Computed values

formula  symmetry  case  method  calculated band-gap energy [eV]
Zr2RhAu6(100) slab  C2/m, No. 12  12.0 Å thick film  r²SCAN  0.00
MoRu7  P-6m2, No. 187  -  HSE  0.00